Q: What does DFT (r2SCAN) give for the (110) surface of W2MoGe2Si4 [I4mm] (6.9 Å film)?
A: The surface energy σ is 2.2 J/m2.

Q: What does DFT (LDA) give for the (10-11) face of hcp ruthenium [P63/mmc] (t_film = 8.2 Å) (remark: doubtful: it includes the strain energy of another functional's geometry)?
A: The surface energy σ is 3.5 J/m2.